First-principles data

Calculations on α-ThSi2-type LaSi2 (single-crystalline, (110) top surface, in-plane current with I ⟂ [1-10], specularity parameter p = 0 at all surfaces) with r²SCAN + a Boltzmann size-effect model (remark: not checked against measurements; its bulk resistivity comes from a calculation that missed its lab check) yield a resistivity of a 5 nm wide square wire at 295 K of 58.5 μΩ·cm, a resistivity of a 10 nm wide square wire at 295 K of 40.5 μΩ·cm and a resistivity of a 20 nm wide square wire at 295 K of 31.7 μΩ·cm.
With PBEsol on HSE06 geometries, we obtain for interstitial Ru in monoclinic HfO2 (P2_1/c) (charge +2, spin 1, about Ci symmetry, nucleus: Ru with 4 O at 2.00 Å and 2 Hf at 2.56 to 2.57 Å, part of the defect and with the most spin) (remark: not checked against measurements; the ground state is unsure) a C_Q(¹⁰¹Ru) of 192 MHz.
Calculations on an M-phase (P21/c) Hf0.5Zr0.5O2 (010) film with 6 layers of metal ions and vacuum on both sides (Hf/Zr in alternate layers, double-sided adsorption, 3 H2O per side, cell area 27 Å²) with r²SCAN+rVV10 (remark: not checked against measurements; some molecules are loosely bound and turn easily; sensitive to the arrangement of H; the k-mesh can miss a band edge) yield a χ (from bulk CBM, face with higher E_vac) of 1.52 eV and an electron affinity (EA) based on the bulk conduction band edge, on the side where the vacuum level is lower of 1.45 eV.
With HSE06, we obtain for O_i near the a-HfO2/a-In3GaZn2O8 interface (1.8 Å into the amorphous In3GaZn2O8 from interface 1, bonded to 1 Hf + 1 O at charge +2, bonded to 1 Hf + 2 Zn at charge -2) (remark: one site in one model; its depth differs with its charge) a net magnetic moment (spin only) in charge state +2 of 2 Bohr magnetons, a d_min of the O atom (bond to O, q = +2) of 1.189 angstrom, a partial charge of the oxygen atom from intrinsic atomic orbitals, charge state +2 of 0.06 e and a largest atomic Hirshfeld spin population, on O, charge state +2 of 0.90 Bohr magnetons.
With r2SCAN, we obtain for an O atom (bonded to 1 In, 1 Ga and 1 Zn; 3.05 Å from the defect) at an O vacancy holding one H (charge -1; as H on metal; the missing O was bonded to 2 In, 1 Ga and 1 Zn; nearest metals Ga at 1.7 Å, Zn at 2.6 Å, In at 2.6 Å, In at 3.0 Å and Zn at 3.4 Å) in InGaZnO4 in a low-density amorphous state at 4.75 g/cm³ (remark: such values missed their lab check; a learned potential made the glass; it may ionize in a larger cell; metals trap two of the electrons, and in HSE06 such forms are almost never as stable as charge +1; includes a lasting rearrangement of the glass) a C_Q(¹⁷O) of 4.48 MHz and a quadrupolar asymmetry of 0.50.
With HSE06 ΔSCF on r²SCAN+rVV10 geometries, we obtain for a surface O atom (bonded to Si, and to Hf of the adsorbate; level with the adsorbate-free surface's top heavy atom) beside the adsorbed product of the step (O)2HfCl2* + H2O → (O)2HfCl(OH)* + HCl (earlier: HfCl4 binds at O-H and loses Cl as HCl, then the grafted group loses Cl as HCl to another O-H) on a-SiO2 with OH coverage of 4.1 nm⁻² (θ = 0.69 nm⁻²) (remark: its lab check passed, but had no case like this; one small patch, and a learned potential made the glass; the surface is metastable, as it has a lower form; the product may have lower forms) a binding energy E_b of the oxygen 1s level with respect to the vacuum level of the surface without adsorbates (calibrated to one measured line) of 537.35 eV and a ΔE_B(O 1s) relative to the substrate line of -0.82 eV.
Calculations on perovskite LaScO3 ((111) film at +2% biaxial strain, space group P21/c, pseudocubic axes a ≤ b ≤ c, single domain at 0 K and fixed strain) with LDA (remark: not checked against measurements) yield a ⟨ε_s⟩ of 31.9, an out-of-plane static dielectric constant of 31.2, an a-axis static dielectric constant of 30.9, a static relative permittivity along the b axis of 30.9 and a static dielectric tensor component ε_cc of 33.9.
Calculations on the gas-phase dissociative ionization e⁻ + WF4(OH) → WF4 + OH⁺ + 2 e⁻ with r²SCAN-D4//ωB97X-D3(BJ) (remark: not checked against measurements) yield a reaction threshold energy from thermochemistry at 0 K of 17.12 eV.